Computed values

Within r²SCAN-L, PtB (platinum monoboride) (#139) (+5.4% shear strain between [110] and [001]) is found to have a N(E) within ~0.2 eV of E_F of 0.104 states/eV per atom. Within SevenNet-0 (machine-learned potential), Ir2Sn2SeS (Pc) (-2.4% biaxial strain in the (010) plane) is found to have an average volume per atom of 19.5 Å^3/atom.